First-principles data

PBE+D3(BJ) predicts that GaAl2B3N6 (space group Cm) (remark: doubtful: it includes the strain energy of another functional's geometry) has an enthalpy of formation of -0.9 eV per atom.
DFT-PBEsol predicts that Y2O2Se (space group I4/mmm) has an enthalpy of formation of -3.2 eV per atom.
PBE+D3(BJ) gives AlNbP2I2 (space group P2/m) an enthalpy of formation of -0.3 eV per atom.
DFT (LDA) predicts that Nb2S3Se (space group P-6m2) (P-6m2 atomic arrangement with 15% mixed pairs) (remark: doubtful: it includes the strain energy of another functional's geometry) has an enthalpy of formation of -1.3 eV per atom.
DFT-PBEsol gives IrCu (space group P-6m2) an enthalpy of formation of 0.2 eV per atom.
DFT-PBE predicts that NiW2 (space group Fm-3m) has an enthalpy of formation of 0.8 eV per atom.
PET-OMat-S+D3(BJ) (machine-learned potential) gives CsAgP2S6 (space group Imm2) (remark: doubtful: it relaxed to a cell whose proportions differ from the given one's by over 8%) an enthalpy of formation of -0.5 eV per atom.
DFT (LDA) gives TaSbSe5 (space group I4mm) (remark: doubtful: it includes the strain energy of another functional's geometry) an enthalpy of formation of 0.3 eV per atom.
PBE+D3(BJ) predicts that SnSeTe (space group R3m) has an enthalpy of formation of -0.1 eV per atom.
MACE-MPA-0 (machine-learned potential) predicts that Zn3Ga2O6 (space group R3m) has an enthalpy of formation of -1.7 eV per atom.
DFT-PBEsol gives ZrCuSi2 (space group P4/nmm) an enthalpy of formation of -0.6 eV per atom.
AM05 predicts that rock-salt NbC (space group Fm-3m) has an enthalpy of formation of -0.7 eV per atom. Experiment gives it a formation enthalpy of -139.8 kJ/mol (fcc, 298 K).
PET-OMat-S (machine-learned potential) predicts that Fe2In (space group Cmmm) (remark: not the ground state) has an enthalpy of formation of 0.2 eV per atom.
DFT-PBE gives Nd2FeCo17Si8 (space group Fmmm) an enthalpy of formation of -0.5 eV per atom.
PET-OMAD-S (machine-learned potential) predicts that Hf3ZrTa2N6 (space group C2) has an enthalpy of formation of -1.7 eV per atom.
DFT-PBEsol gives InGaZnO4 (space group R3m) an enthalpy of formation of -1.7 eV per atom.
DFT-PBEsol predicts that Li2TaPO6 (space group R-3) (remark: doubtful: it includes the strain energy of another functional's geometry) has an enthalpy of formation of -2.4 eV per atom.
PBE+D3(BJ) gives MgInAlO4 (space group Imma) (remark: doubtful: it includes the strain energy of another functional's geometry) an enthalpy of formation of -2.3 eV per atom.
SevenNet-l3i5+D3(BJ) (machine-learned potential) gives BaSrOS (space group R3m) an enthalpy of formation of -2.4 eV per atom.
DFT-PBE predicts that TlAlH4 (space group P4/mmm) has an enthalpy of formation of 0.1 eV per atom.
DFT (LDA) predicts that NbSi3C4 (space group P3m1) (remark: doubtful: it includes the strain energy of another functional's geometry) has an enthalpy of formation of -0.1 eV per atom.
PW91 predicts that NiZnSn2 (space group P-3m1) (remark: doubtful: it includes the strain energy of another functional's geometry) has an enthalpy of formation of -0.1 eV per atom.
DFT-r2SCAN predicts that CrFeTe2 (space group P-3m1) (remark: doubtful: it includes the strain energy of another functional's geometry) has an enthalpy of formation of 0.0 eV per atom.
PBE+D3(BJ) gives WSSe (space group R3m) an enthalpy of formation of -0.8 eV per atom.